Calculated properties

Q: What does r2SCAN+rVV10 give for lead(111) deposited on vanadium disilicide (0001)?
A: The work of separation is 1.39 J/m², the work of adhesion (at most twice the metal's surface energy) is 0.93 J/m², the contact angle is 0 degrees and the spacing is 2.57 Å.

Q: What does DFT (r2SCAN) give for the hafnium nitride/β-Ga2O3(100) contact?
A: The interface energy is -2.17 J/m².

Q: What does DFT (r2SCAN) give for the titanium carbide/aluminum nitride (0001) contact?
A: The interface energy is 1.40 J/m².

Task: estimate the r2SCAN+rVV10 result for AlGa3N4(010) [wurtzite (11-20)] grown on SiGe(110).
Answer: work of separation 2.14 J/m², shortest distance across 1.80 Å and interface dipole -0.69 eV